Calculated properties

compound, case, method, Bader charge of the reacting Ti atom at the transition state [e], Bader charge of the reacting O atom at the transition state [e], Bader charge of the reacting F atom at the transition state [e], Bader charge of the reacting H atom at the transition state [e]
"fluorinated anatase TiO2(001) slab, terminal F density 4.7 nm⁻²", "etch step HF(g) → F (on 1 Ti) + H (on 1 O), with the surface's Ti-F formed (HF splitting its H-F bond, starting over Ti and O), 1.28 nm² supercell", r²SCAN+rVV10, 2.37, -1.14, -0.72, 0.71